Simulation summary

crystal, symmetry, system, theory, result, lab value
LuAgSe2, P-3m1, -, r2SCAN+rVV10, volume 23 Å³/atom, -
Au2 C4 N4 Pd1 Rb2, P-1, -, r2SCANh, net magnetic moment 0.0 μB/atom, -
Hf1 Os2, Fd-3m, -, DFT-PBE, volume 17 Å³/atom, -
LaVO4, P6222, -, DFT-PBE, net magnetic moment 0.0 μB/atom, -
Pt3 Ru3 U2, Pmmm, -, DFT-r2SCAN, formation energy -0.6 eV/atom, -
I2 Mg3 Se4 Si1, Pnma, -, DFT-HSE06, theoretical band gap 3.2 eV, -
Lu1 S2 Tl1, P6_3/mmc, -, r2SCAN+rVV10, density 7.50 g/cm³; cohesive energy 4.96 eV/atom, -
ScRuAs, P-62m, -, r2SCAN+rVV10, density 7.64 g/cm³; energy above competing phases -4 meV/atom; cohesive energy 5.73 eV/atom; states at Fermi level 0.31 per eV per atom, -
F6 Ir1 V1, Fm-3m, -, DFT-r2SCAN, volume 15 Å³/atom, -
In2 Li2 Si1 Sn1, I-42d, -, DFT-r2SCAN, net magnetic moment 0.0 μB/atom, -
Li1 Pb1 Yb2, Fm-3m, -, DFT-r2SCAN, shear modulus 20.9 GPa; Young's modulus 53 GPa, -
Al1 K1 Ni2 O6, P6_3/mcm, -, r2SCAN+rVV10, bulk modulus 76 GPa, -
Bi1 Mn2 Na1 O6, R3, -, DFT-HSE06, theoretical band gap 2.4 eV, -
wurtzite AgI, -, -, DFT-r2SCAN, formation energy -0.3 eV/atom, formation enthalpy -14.9 kcal/mol (hexagonal)
In1 Ni6 Ta1, P4/mmm, -, DFT-r2SCAN, net magnetic moment 0.0 μB/atom, -
Cd1 O3 Te1, R-3, -, r2SCAN+rVV10, net magnetic moment 0.0 μB/atom, -
Li2SiO3, Cmc21, -, DFT-r2SCAN, theoretical band gap 6.1 eV, -
Ca5 H12 Os2, Cm, -, DFT-r2SCAN, net magnetic moment 0.0 μB/atom, -
MnZnSb, R3m, -, DFT-r2SCAN, theoretical band gap 0.0 eV, -
C15 CaAl2, -, -, DFT-r2SCAN, formation energy -0.4 eV/atom, formation enthalpy -100 kJ/mol
L12 Mn3Rh, -, -, r2SCAN with spin-orbit coupling in second variation, orbital moment of the most magnetic atom in r2SCAN 0.011 μB, -
Co1 Cu1 F6, P2_1/c, -, DFT-r2SCAN, largest atomic moment 2.97 μB; magnetisation 0.00 T; lead of parallel spins over the best other order -153 meV per magnetic atom, -
La3 Lu1 S6, P2_1/c, without spin polarization, DFT-r2SCAN, formation energy -2.4 eV/atom, -
Mn3Pd2F10, P42/mnm, "double counting: following, kelvin: 600", PBEsol+DMFT at 600 K with no U on the anions, "magnetic ions' share of the states at the poorer edge of the gap by DMFT, taken as 0 if there is no gap or a wide band sets it 47 %", -
stibnite Sb2S3, Pnma, -, DFT-HSE06, theoretical least direct gap 1.96 eV, "smallest direct gap 1.72 eV (single crystal, direct, optical absorption)"
F3 O5 P3, P1, -, r2SCAN+D4, volume 13 Å³/atom, -
F6 Ge1 Pd1, R-3, -, DFT-r2SCAN, formation energy -2.2 eV/atom, -
Li1 Lu1 Te2, P-3m1, -, r2SCAN+rVV10, density 6.62 g/cm³; energy above competing phases -47 meV/atom; cohesive energy 4.24 eV/atom, -
Rb2CuTaSe4, C2, -, r2SCAN+rVV10, theoretical least direct gap 2.17 eV, -
Mg1 O6 Sr2 W1, I4/m, -, DD-r2SCANH with spin-orbit coupling, theoretical band gap 5.5 eV, "optical gap 3.6 eV (onset of absorption, approximate)"
S, R-3, -, DFT-HSE06, theoretical band gap 2.9 eV, S (Fddd): band gap 2.5 eV
H6 Hg1 K2 Ni1, Fm-3m, -, r2SCAN+rVV10, formation energy -0.2 eV/atom, -